Simulation summary

| compound | system | method | remark | result |
|---|---|---|---|---|
| Mo(110) with a (2×1) array of threefold-coordinated O adatoms at a coverage of 0.5 ML | MoO2Cl2 adsorbed on a full inhibitor layer of aniline (bound by aniline → C6H6N* + ½ H2; 3.9 per nm²), less one molecule per cell,, in-plane cell area 1.82 nm² | optB88-vdW//r2SCAN+rVV10 | not checked against measurements | molecular adsorption energy (negative if bound) -1.84 eV |
| bare amorphous HfO2 surface | tricarbonyl(trimethylenemethane)ruthenium adsorbed on a full inhibitor layer of aniline (bound by aniline → C6H6N* + H*; 1.7 per nm²), less one molecule per cell,, in-plane cell area 1.19 nm² | transition-state theory on HSE06-D3(BJ)//r2SCAN+rVV10 | not checked against measurements; one patch of a glass that a learned potential made; the reference layer relaxed to a lower form; with estimated vibrations | Arrhenius parameter E_a of molecular desorption at 250 °C 1.08 eV; log10 k_des (k_des in s⁻¹) for desorption of the intact molecule at 150 °C 4.9; log10 k_des (k_des in s⁻¹) for desorption of the intact molecule at 250 °C 7.4; log10 k_des (k_des in s⁻¹) for desorption of the intact molecule at 350 °C 9.1 |
| bare W(110) slab | tetrakis(dimethylamido)hafnium adsorbed on a full inhibitor layer of pinacolborane (bound by HBpin → BC6H12O2* + ½ H2; 2.7 per nm²), less one molecule per cell,, in-plane cell area 1.48 nm² | transition-state theory on optB88-vdW//r2SCAN+rVV10 | not checked against measurements; with estimated vibrations | Arrhenius parameter E_a of molecular desorption at 250 °C 1.26 eV; log10 k_des (k_des in s⁻¹) for desorption of the intact molecule at 150 °C 4.1; log10 k_des (k_des in s⁻¹) for desorption of the intact molecule at 250 °C 7.0; log10 k_des (k_des in s⁻¹) for desorption of the intact molecule at 350 °C 8.9 |
| amorphous SiO2 with 4.1 OH per 100 Å² of surface | bis(ethylcyclopentadienyl)ruthenium adsorbed on a full inhibitor layer of phenol (bound by phenol + OH* → C6H5O* + H2O; 4.1 per nm²), less one molecule per cell,, at a gas pressure of 10 Pa, in a 1.45 nm² simulation cell | transition-state theory on HSE06-D3(BJ)//r2SCAN+rVV10 | not checked against measurements; one patch of a glass that a learned potential made; the slab has a lower form; with estimated vibrations | log₁₀ of the equilibrium fractional surface coverage of the undissociated molecule at 250 °C, reactions excluded -6.2 |
| bare Ru(0001) slab | (1-ethyl-1,4-cyclohexadiene)(ethylbenzene)ruthenium adsorbed on a full inhibitor layer of (dimethylamino)trimethylsilane (bound by SiMe3(NMe2) → SiC5H14N* + ½ H2; 1.9 per nm²), at a gas pressure of 10 Pa, in a 1.57 nm² simulation cell | transition-state theory on r2SCAN+rVV10 | not checked against measurements; with estimated vibrations | log₁₀ of the equilibrium fractional surface coverage of the undissociated molecule at 250 °C, reactions excluded -8.6 |
| bare (100) face of TiN | reaction RuCpEt(CO)2 → Ru(C5H5)Et(CO)* + CO* (RuCpEt(CO)2 = dicarbonyl(cyclopentadienyl)(ethyl)ruthenium) at a full inhibitor layer of aniline (bound by aniline → C6H6N* + ½ H2; 4.5 per nm²), in-plane cell area 1.78 nm² | optB88-vdW//r2SCAN+rVV10 | not checked against measurements; from a constrained structure, not a true saddle | apparent barrier (transition state vs. separated reactants) 3.27 eV; reaction barrier from the adsorbed state 3.87 eV; ΔE‡ shift of the TS level by the inhibitor (inhibited − uninhibited, best site on each) 3.76 eV |
| OH-terminated hexagonal La2O3(0001) at a coverage of 10.0 OH nm⁻² | reaction O-H* + MoF6 → O-MoF5* + HF (with that O pulled off the surface in the product's settled form), in-plane cell area 1.20 nm² | rev-vdW-DF2//r2SCAN+rVV10 | r2SCAN+rVV10 missed its lab check on barriers; a higher saddle may lie on the way; an unconfirmed saddle; includes a surface proton's move; the slab has a lower form; the surface has many forms, and lower ones may exist | reaction barrier from the adsorbed state 1.68 eV |
| bare Cu(111) slab | reaction AlHMe2 → AlMe2* + H* (AlHMe2 = hydridodimethylaluminium) at a full inhibitor layer of butanethiol (bound by BuSH → C4H9S* + ½ H2; 6.1 per nm²), in-plane cell area 1.48 nm² | rev-vdW-DF2//r2SCAN+rVV10 | not checked against measurements; the top may be a constrained point on the way into the layer | apparent barrier (transition state vs. separated reactants) 2.02 eV |
| amorphous Si3N4 with 4.3 NH2 and 4.3 NH per nm², carrying the product of N-H* + Ru(dmpd)2 → N-Ru(dmpd)* + Hdmpd | reaction Ru(dmpd)* + H2 → RuH(dmpd)* + H* (with that H on an atom that held the fragment), in-plane cell area 1.16 nm² | r2SCAN+rVV10 | one patch of a glass that a learned potential made; the precursor's own reaction is doubtful; the slab has a lower form | H–N separation at the saddle point for the bond that forms 1.42 angstrom; Ru–H separation at the saddle point for the bond that forms 1.77 angstrom; interatomic H–H distance at the TS for a bond that breaks 1.01 angstrom; lower bound on the imaginary frequency of the transition state 1066 cm-1; ZPE(TS) − ZPE(separated reactants) 0.11 eV |
| amorphous WO3 (OH coverage 4.1 nm⁻²) as native tungsten oxide, functionalized via O-H* + MoO2Br2 → O-MoO2Br* + HBr | reaction MoO2Br* + H2 → MoHO2* + HBr, at a gas pressure of 10 Pa, in a 1.46 nm² simulation cell | transition-state theory on r2SCAN+rVV10 | not checked against measurements; one patch of a glass that a learned potential made | base-10 logarithm of the product desorption rate constant in s⁻¹ at 250 °C 11.2; log10 of the reactive sticking coefficient at 250 °C -12.4 |